First-principles data

crystal, symmetry, functional, shear modulus (Hill average) [GPa], Young's modulus (Hill average) [GPa], elastic constant C11 [GPa], elastic constant C12 [GPa], elastic constant C13 [GPa], elastic constant C33 [GPa]
BeZn4STe4, "I-4, tetragonal", MACE-MPA-0 (machine-learned potential), 24.75, 63.96, 77.35, 34.10, 41.25, 74.45